DFT results

3C-SiC (F-43m) at a substitutional Ti doping level of 7.6×10²⁰/cm³ (1.56% of Si sites), periodic dopants in charge state q = 0, undoped lattice parameters from r2SCAN, w/o SOC by HSE06 on r²SCAN geometries (remark: not checked against measurements) → zone-folding-corrected conduction-band group velocity relative to the undoped band's, at the Fermi level that one electron per dopant would give 0.95, conduction-band spectral weight after unfolding, at the energy one electron per impurity atom would reach 94 %, fraction of conduction-band weight on titanium at the level one electron per dopant would fill to 6.8 %, replaced-atom character of the undoped conduction band at the energy corresponding to a filling of one electron per dopant 1.1 %